Simulation summary

Within r²SCAN + SOC, LuNiSi2 (space group Cmcm, orthorhombic) (r2SCAN-optimized geometry with lattice parameters a < c < b) is found to have a (ρ₀λ)_a, constant mean free path of 13.1 ×10⁻¹⁶ Ω m², a (ρ₀λ)_b, constant mean free path of 19.7 ×10⁻¹⁶ Ω m², a c-axis ρ₀λ figure of merit in the constant-mean-free-path approximation of 12.2 ×10⁻¹⁶ Ω m² and a ρ·λ (constant-MFP model, with ρ taken as 3/Tr σ) of 14.3 ×10⁻¹⁶ Ω m².